| formula | space group | case | functional | remark | result |
|---|---|---|---|---|---|
| B1 NZr | - | - | RPBE + Boltzmann transport with electron-phonon scattering | the same calculation in r2SCAN missed its lab check on Hall coefficients for a constant mean free path; the phonons aren't converged | ordinary low-field Hall coefficient R_H at 295 K (negative for electrons) -1.40 ×10⁻¹⁰ m³/C; phonon-limited μ_H(295 K) 10 cm²/Vs |
| H interstitial in an amorphous In-Ga mixed oxide (In:Ga = 1:1 by moles of metal) | - | 180-atom sample no. 5 | HSE06 | a learned potential made the glass; the activation energy is too high, to judge by measurements | percolation threshold energy for long-range hopping above the most stable site, charge state +1 1.45 eV |
| 4H-CSi | - | O-H pair (O_C–H_i), 4H polytype, charge -1, C1 symmetry, local vibrational mode: the highest of 4 | r²SCAN | - | harmonic frequency shift on replacing the defect's hydrogen with deuterium -535.6 cm-1; ratio of harmonic wavenumbers before and after replacing the H atom in the defect with deuterium 1.394 |
| vapor-phase elimination of atomic I from CdI2 to give CdI | - | - | CCSD(T)//ωB97X-D3(BJ) | not checked against measurements | bond dissociation energy (BDE) at 0 K 2.83 eV |
| hexagonal BN | - | H-H pair (H_i–H_i), at the measured lattice, charge -1, spin 1/2, about C2h symmetry, nucleus: N with 3 B at 1.43 to 1.50 Å, 2.14 Å from the atom with the most spin, mean of 2 alike | DD-PBE0 on HSE06 geometries | this charge is never the stable one | ¹⁴N isotropic hyperfine coupling constant -0.73 MHz; ¹⁴N anisotropic hyperfine constant b (A∥ = a + 2b) 0.86 MHz; ¹⁴N nuclear quadrupole coupling constant -0.54 MHz; Voronoi atomic spin population ρ 0.010 electrons |
| gas-phase reaction S(NH2)2 → S(NH2) + NH2 | - | - | a collision-limit estimate on r2SCAN-D4//PBE0-D3(BJ) | not checked against measurements | log10 of an upper bound on the high-pressure rate constant in s⁻¹ at 200 °C -6.9; log10 of an upper bound on the high-pressure rate constant in s⁻¹ at 300 °C -2.5; log10 of an upper bound on the high-pressure rate constant in s⁻¹ at 400 °C 0.6 |
| wurtzite ZnO | P63mc | Cu on Zn's site next to interstitial H, charge +1, Cs symmetry, local vibrational mode: the highest of 4, mainly a stretch of O-H | r²SCAN | - | anharmonic fundamental frequency in the independent-mode approximation 3336 cm-1; anharmonic v = 0 → 2 transition wavenumber 6461 cm-1; anharmonic fundamental wavenumber with deuterium substituted for hydrogen 2468 cm-1; ν(H)/ν(D) (anharmonic) 1.352; (ν_anh − ν_harm)/ν_harm -5.9 % |
| CF3COOH/RuAl(110), clean surface | - | coverage 1.00 per nm², intact | vdW-DF2 | - | minimum C-Ru distance between adsorbate C and surface Ru 2.13 angstrom |
| NiAs-type AuSn | - | r2SCAN structure | LAK | - | average Fermi velocity 12.6 ×10⁵ m/s |
| initially bare Cu(100), after adsorbing 1.0 I per nm² | - | removal of one surface atom as CuI(g), 1.01 nm² cell | rev-vdW-DF2//r2SCAN+rVV10 | not checked against measurements; an upper bound | E_rem, lowest value among the sites found, any ligands sourced from the surface 4.06 eV |
| Pt | Fm-3m | B trapped at a vacancy, vacancies in equilibrium, under 1 bar each of B2H6 and H2, if no compound forms | RPBE on rescaled r2SCAN geometries | not checked against measurements; run without spin, though r2SCAN would give the crystal moments; beyond the dilute limit, so only a formal value | log10 of the equilibrium concentration of dissolved B in atoms per host atom at 100 °C 7.0; log10 of the equilibrium concentration of dissolved B in atoms per host atom at 400 °C 6.6; log10 of the equilibrium concentration of dissolved B in atoms per host atom at 800 °C 6.5 |
| all-amorphous Al2O3-on-InGaZn4O7 stack | - | Zn atom (bonded to 5 O at 1.95 to 2.21 Å; 5.3 Å into the amorphous InGaZn4O7 from the interface) in a stack | HSE06 ΔSCF | atoms' shifts narrowly missed their lab check; one small model of the interface | Zn 2p chemical shift from the average binding energy in the bulk-like region of the amorphous InGaZn4O7 -0.16 eV |
| amorphous Si2N2O (1.7 NH2/nm², 3.4 OH/nm², 3.4 NH/nm²) | - | reaction O-H* + PH2(tBu) → O-PH(tBu)* + H2 (PH2(tBu) = (tert-butyl)phosphine), 1.18 nm² cell | r2SCAN+rVV10 | this method missed its lab check on barriers; its edge-sharing tetrahedra may be unusually reactive; one patch of a glass that a learned potential made; the slab has a lower form | barrier height measured from the adsorbed state 2.53 eV; apparent barrier (transition state vs. separated reactants) 1.99 eV |
| model native oxide of Cu: Cu2O(100), bridging OH coverage 5.6 per nm² | - | reaction O-H* + MoF6 → O-MoF5* + HF, 1.43 nm² cell | r2SCAN+rVV10 | not checked against measurements | energy of the adsorbed products relative to the separated reactants -2.19 eV |
| OH-functionalized amorphous SiO2 at 4.1 OH/nm² | - | etch step (*O)3SiCl + HF(g) → (*O)2SiClF + *OH (HF breaking the Si-O back bond), at the Si that starts bonded to O at 1.61, O at 1.63, O at 1.64 and Cl at 2.01 Å, whose 1.64 Å bond breaks, 1.45 nm² cell | r2SCAN+rVV10 | one patch of a glass that a learned potential made; one site of one small amorphous model; the surface is metastable, as it has a lower form | change in zero-point energy from the adsorbed reactant to the transition state -0.08 eV; ZPE correction to the transition-state energy relative to the separated reactants 0.00 eV; change in zero-point energy upon adsorption, before reaction 0.08 eV; change in zero-point energy from the separated reactants to the product 0.09 eV |
| the aqueous cleavage of the Ge-Si bond of Ge(SiH3)3-SiH3 (a cluster model of SiGe) by HF | - | 3 further explicit waters, etchant at 1 mol/L, direct path with no adduct | B3LYP-D4/C-PCM | this method missed its lab check; ωB97M-V's barriers for Ge and SiGe are far above those from measured etch rates | increase in Gibbs energy at 25 °C across the pair of points setting the barrier in ωB97M-V 208.5 kJ/mol |
| step from cyclo[CH(O)CHCHCHCHCH]* and O* (initial state) to cyclo[CCHCH(O)CHCHCH]* and OH* (final state) on the Mo(321) facet | - | - | harmonic transition-state theory on r2SCAN+rVV10//rev-vdW-DF2 | the same calculation in rev-vdW-DF2 missed its lab check on barriers | log10(k_f/s⁻¹) at 200 °C, per site at unit coverages -2.8; log10(k_f/s⁻¹) at 300 °C, per site at unit coverages 0.0; log10(k_f/s⁻¹) at 400 °C, per site at unit coverages 2.0; log10(k_rev/s⁻¹) at 300 °C, per site at unit coverages 5.7 |
| ScBr adsorbed on (111)-oriented, Al/Sc-terminated Al3Sc after predeposition of 13.8 Al atoms per nm² | - | 1.16 nm² cell | rev-vdW-DF2 | - | nearest surface Al distance from adsorbate Sc 2.81 angstrom; adsorbate Sc–Br bond length 2.46 angstrom |
| gas-phase reaction AlH2(vinyl) → AlH3 + C2H2 | - | - | PBE0-D3(BJ) | - | imaginary frequency of the transition state (absolute value) 674 cm-1; interatomic distance between carbon and hydrogen in the transition state, for the bond that breaks 1.890 angstrom; interatomic distance between aluminum and carbon in the transition state, for the bond that breaks 2.135 angstrom; d(Al-H) of the forming bond in the transition state 1.639 angstrom |
| SiH3CH2CHCH2 adsorbed on Ni/Si-terminated NiSi(010) (axes b < a < c) | - | - | detailed balance with unit sticking on RPBE//rev-vdW-DF2 | the same calculation in rev-vdW-DF2 missed its lab check on binding energies | desorption rate constant at 200 °C, log10(k/s⁻¹) 5.3; desorption rate constant at 300 °C, log10(k/s⁻¹) 7.9; desorption rate constant at 400 °C, log10(k/s⁻¹) 9.7 |
| Mo + Pb system (two neutral atoms in free space) | - | lowest electronic state found, relative to the separate atoms | scalar-relativistic ωB97M-V | not checked against measurements; lacks spin-orbit coupling, which matters here | energy relative to the separated atoms at R = 1.1 Å 190.6 eV; energy relative to the separated atoms at R = 1.2 Å 126.8 eV; energy relative to the separated atoms at R = 1.3 Å 85.31 eV; energy relative to the separated atoms at R = 1.4 Å 57.84 eV; energy relative to the separated atoms at R = 1.5 Å 39.16 eV; energy relative to the separated atoms at R = 1.6 Å 26.27 eV |
| aqueous cleavage of the Ga-O bond of [Ga(OH)3-OSi(OH)3]⁻ (a cluster model of a silicate of Ga) by water | - | 3 further explicit waters, in pure water, hydrolysis | ωB97M-V/SMD//B3LYP-D4 | this method missed its lab check; includes the metal's uptake of water; the metal may hold too few waters; forms with a further bridge, which can be much lower, were left out | Gibbs energy change ΔG for forming the prereaction complex from the separated reactants at 25 °C -2.3 kJ/mol; Gibbs free energy of activation for Ga–O bond cleavage at 25 °C relative to the separated reactants 70.5 kJ/mol; Gibbs free energy of the product complex relative to the separated reactants at 25 °C 11.5 kJ/mol |
| aqueous conversion of [Ti(C2H5NO2)(OH)3(H2O)2]⁺ (distorted octahedral, singlet, ligand bound by 1 carboxyl O, protonated at amine N) to [TiO(C2H5NO2)(OH)(H2O)2]⁺ (square pyramidal, singlet, ligand bound by 1 carboxyl O, protonated at amine N) | - | balanced by liquid water; ligand, in any protonation state: glycinate | ωB97M-V/SMD//B3LYP-D4 with no outer waters | not checked against measurements | standard Gibbs free energy change at 25 °C 6.6 kJ/mol |
| the reaction CH3C(CH)N* → CH3CN* + CH* on W(110) | - | - | harmonic transition-state theory on RPBE//rev-vdW-DF2 | - | log10 of the forward rate constant in s⁻¹ at 200 °C 6.3; log10 of the forward rate constant in s⁻¹ at 300 °C 7.6; log10 of the forward rate constant in s⁻¹ at 400 °C 8.4; log10(k_rev/s⁻¹) at 300 °C, per site at unit coverages -2.1 |
| Ge dangling bond (backed by two Si and one Ge) with added H near the interface of SiO2 on relaxed Si0.25Ge0.75(001) | - | 1.4 Å into the Si0.25Ge0.75 from interface 1 | HISS | one site in one model; a lower structure may be missing; the same calculation in HSE06 missed its lab check | passivation reaction energy relative to H2 molecules, with the Fermi level at Si0.25Ge0.75 midgap (negative if exothermic) -0.89 eV |
| BuPO3H2 adsorbed on Si(100)-(2×1), with one H on each dimer atom | - | coverage 0.42 per nm², intact | RPBE-D3//r2SCAN+rVV10 | not checked against measurements | adsorption energy, defined as E(adsorbate/surface) − E(surface) − E(free adsorbate) -0.59 eV |
| the gas-phase abstraction Ru(PhEt)(chd) + H → Ru(cyclo[C(CH2CH2)CHCHCHCHCH])(chd) + H2 | - | PhEt: ethylbenzene, chd: 1,3-cyclohexadiene | transition-state theory with Eckart tunneling on PW6B95-D3(BJ)//ωB97X-D3(BJ) | not checked against measurements | log₁₀ of the second-order rate constant (cm³ molecule⁻¹ s⁻¹) in the infinite-pressure limit at 100 °C -15.0; log₁₀ of the second-order rate constant (cm³ molecule⁻¹ s⁻¹) in the infinite-pressure limit at 200 °C -14.2; log₁₀ of the second-order rate constant (cm³ molecule⁻¹ s⁻¹) in the infinite-pressure limit at 300 °C -13.6; log₁₀ of the second-order rate constant (cm³ molecule⁻¹ s⁻¹) in the infinite-pressure limit at 400 °C -13.1 |
| periclase (MgO) | - | S atom occupying an O lattice site (S_O) | r2SCAN with HSE06 band edges + a polaron self-interaction correction | may be too deep; the host's gap may be too narrow | charge-state transition level (+/0) referenced to the VBM 1.17 eV; charge-state transition level (+/0) under the CBM 5.37 eV |
| HfO4Zr | Pc, No. 7 | Pt atom occupying a Hf lattice site (Pt_Hf), net spin 1 μB at charge -1 and 0 μB at charge -2, in a metastable form at charge -1 | HISS | this method missed its lab check | charge-state transition level (-/2-) referenced to the VBM 2.63 eV; charge-state transition level (-/2-) under the CBM 3.86 eV |
| hydrogen-terminated Ge(001)-2×1 surface | - | reaction SiCl2(g) + H* → SiHCl2* (insertion in a surface bond) at a surface Ge atom, 2.56 nm² cell | HSE06-D3(BJ)//r2SCAN+rVV10 | not checked against measurements | ΔE‡ (from the adsorbed state) 0.64 eV; apparent activation energy (TS relative to the separated reactants) -0.22 eV; activation energy of the reverse reaction 2.11 eV; E_a,overall (largest energy increase from any state to a later one) 0.64 eV |
| amorphous In-Ga-Zn oxide (In:Ga:Zn = 1:3:6) | - | O atom (bonded to 1 In and 2 Zn; 2.55 Å from the defect) at interstitial H (charge -1; as H on metal; nearest metals Zn at 1.6 Å, Zn at 1.6 Å, In at 2.7 Å, Zn at 3.1 Å and Zn at 3.2 Å) | r²SCAN | such values missed their lab check; a learned potential made the glass; usually not the lowest form at this charge; includes a lasting rearrangement of the glass | nuclear quadrupole coupling constant C_Q of ¹⁷O 3.92 MHz; asymmetry parameter η of the electric field gradient tensor 0.81 |
| Ni on the Si site at the (011) twin boundary in C54 TiSi2 | - | substituting for Si 1.1 Å from the boundary plane, one solute atom per 1.13 nm², with a the shortest axis and c the longest | r²SCAN | not checked against measurements | solute binding energy relative to a substitutional site in bulk TiSi2, negative if bound -0.55 eV |